Within rSCAN, a 2D sheet of MoS$_2$ (bilayer, one layer rotated by 180°, S at the hollow site) is found to have a valence band maximum below the vacuum level of 5.7 eV.

A sheet of InGaS2 (two layers, turned 180°, S over Ga) was studied in LDA (remark: doubtful), where its valence band maximum below the vacuum level equals 5.8 eV.

A sheet of WSSe was studied in LAK (remark: doubtful), where its valence band maximum below the vacuum level equals 5.2 eV.

Within LDA, a 2D sheet of S$_2$W (180°-twisted bilayer, S-on-W stacking) is found to have a valence band maximum below the vacuum level of 5.5 eV.

A 2D sheet of GaSe (bilayer, parallel stacking, Se over Ga) was studied in r²SCAN, where its valence band maximum below the vacuum level equals 5.7 eV.

Within PBE, a 2D sheet of Te$_2$W (180°-twisted bilayer, Te-on-W stacking) is found to have a valence band maximum below the vacuum level of 4.6 eV.

A sheet of MoTe2 (two layers, turned 180°, Te over Te) was studied in rev-vdW-DF2, where its valence band maximum below the vacuum level equals 5.1 eV.

Within PBE+D3(BJ), a sheet of SnS2 (two layers, turned 180°, S over Sn) is found to have a valence band maximum below the vacuum level of 6.7 eV.

Within HSEsol, a sheet of InGaTe2 (two layers, turned 180°, Te over In) (remark: doubtful) is found to have a valence band maximum below the vacuum level of 5.5 eV.

Within r²SCAN, a 2D sheet of InTe is found to have a valence band maximum below the vacuum level of 5.7 eV.

Within HSE03, a 2D sheet of S$_2$Ti is found to have a valence band maximum below the vacuum level of 6.0 eV.

A sheet of VTe2 (two layers, parallel, Te over Te) was studied in rev-vdW-DF2, where its valence band maximum below the vacuum level equals 5.2 eV.

Within HSEsol, a 2D sheet of SSeZr (remark: doubtful) is found to have a valence band maximum below the vacuum level of 6.4 eV.

A 2D sheet of BiInSeTe$_2$ (180°-twisted bilayer, Te-on-In stacking) was studied in LDA (remark: doubtful), where its valence band maximum below the vacuum level equals 5.6 eV.

Within HSE06+D3(BJ), a 2D sheet of ordered In$_{0.5}$Ga$_{0.5}$S$_{0.5}$Se$_{0.5}$ (180°-twisted bilayer, Se-on-In stacking) (remark: doubtful) is found to have a valence band maximum below the vacuum level of 6.7 eV.

Within r2SCAN+D3(BJ), a 2D sheet of InS (bilayer, parallel stacking, S over In) is found to have a valence band maximum below the vacuum level of 6.4 eV.

A 2D sheet of PtS$_2$ (bilayer, parallel stacking, S over Pt) was studied in PBE+D3(BJ), where its valence band maximum below the vacuum level equals 5.9 eV.

A 2D sheet of Bi$_2$SSe$_2$ (180°-twisted bilayer, Se-on-Bi stacking) was studied in PBE+D4, where its valence band maximum below the vacuum level equals 5.6 eV.

Within PBE+D3(BJ)+SOC, a 2D sheet of ordered In$_{0.5}$Ga$_{0.5}$Se (remark: doubtful) is found to have a valence band maximum below the vacuum level of 5.7 eV.

A 2D sheet of MoSeTe (bilayer, one layer rotated by 180°, Te at the hollow site) was studied in HSE06 (remark: doubtful), where its valence band maximum below the vacuum level equals 5.9 eV.

Within revTPSS, a 2D sheet of HfSe$_2$ (bilayer, parallel stacking, Se over Hf) is found to have a valence band maximum below the vacuum level of 5.5 eV.

A 2D sheet of InSe (parallel-stacked bilayer, Se on top of Se) was studied in HSE06, where its valence band maximum below the vacuum level equals 6.2 eV.

Within HSEsol, a sheet of ZrS2 (two layers, turned 180°, S over S) is found to have a valence band maximum below the vacuum level of 7.0 eV.

Within PBE+D3(BJ), a 2D sheet of PtSSe (two monolayers stacked with a 180° twist, selenium above selenium) (remark: doubtful) is found to have a valence band maximum below the vacuum level of 5.9 eV.